metallic rhodium (Rh) (space group Fm-3m, #225), dissolved La by optB86b-vdW on r²SCAN geometries (remark: the same calculation in r2SCAN missed its lab check on differences between solutes) → equilibrium activation enthalpy of vacancy-assisted diffusion, with its most stable site as the zero of energy 2.91 eV
iridium (Ir) (space group Fm-3m, #225), dissolved Li by r²SCAN (remark: this method missed its lab check on differences between solutes) → equilibrium activation enthalpy of vacancy-assisted diffusion, with its most stable site as the zero of energy 4.12 eV
copper (Cu) (space group Fm-3m, #225), dissolved Mo by optB86b-vdW on r²SCAN geometries (remark: the same calculation in r2SCAN missed its lab check on differences between solutes) → equilibrium activation enthalpy of vacancy-assisted diffusion, with its most stable site as the zero of energy 2.00 eV
tungsten (W) (space group Im-3m, #229), dissolved Co by RPBE on r²SCAN geometries (remark: the same calculation in r2SCAN missed its lab check on differences between solutes) → equilibrium activation enthalpy of vacancy-assisted diffusion, with its most stable site as the zero of energy 4.66 eV